DFT results

Task: estimate the r2SCAN+rVV10 result for the (100) surface of Ta6Nb5 (space group C2/m) (11.7 Å film).
Answer: theoretical E_gap 0.00 eV

Q: What does vdW-DF3-opt2 give for WCo (space group P63/mmc)?
A: The theoretical E_gap is 0.00 eV.

Q: What does SCAN+rVV10 give for the monoclinic CdSiPAs (0 1 0) surface (space group Cc, monoclinic) (12.2 Å slab)?
A: The theoretical E_gap is 1.18 eV.

Task: estimate the DFT (PBEsol) result for trigonal MnCr2 (space group P-3m1, trigonal).
Answer: theoretical E_gap 0.00 eV

Task: estimate the HISS result for the (110) surface of Heusler YCu2In (space group Fm-3m) (9.2 Å film).
Answer: theoretical E_gap 0.00 eV

Q: What does HSE06 hybrid DFT give for the (001) surface of AuCu2 (space group I41/amd) (5.7 Å film)?
A: The theoretical E_gap is 0.00 eV.

Task: estimate the r2SCAN+SOC result for the rhombohedral BiLa2S (10-10) surface (space group R-3m, rhombohedral) (7.6 Å slab).
Answer: theoretical E_gap 0.00 eV

Task: estimate the HSE06 hybrid DFT result for the trigonal MoW4Ta (10-10) surface (space group P-3m1, trigonal) (11.7 Å slab).
Answer: theoretical E_gap 0.00 eV

Task: estimate the HSE06 hybrid DFT result for the orthorhombic CdPt2Ca2 (0 1 0) surface (space group Immm, orthorhombic) (5.8 Å slab).
Answer: theoretical E_gap 0.00 eV

Task: estimate the HISS result for the orthorhombic Al3B2As5 (1 0 0) surface (space group Imm2, orthorhombic) (5.6 Å slab).
Answer: theoretical E_gap 0.73 eV

Task: estimate the HSE06 hybrid DFT result for the tetragonal Rh3Hf2Y (1 0 1) surface (space group P4/mmm, tetragonal) (9.2 Å slab).
Answer: theoretical E_gap 0.00 eV

Q: What does HISS give for the orthorhombic Sc2YN3 (1 0 0) surface (space group Pmmn, orthorhombic) (8.1 Å slab)?
A: The theoretical E_gap is 1.24 eV.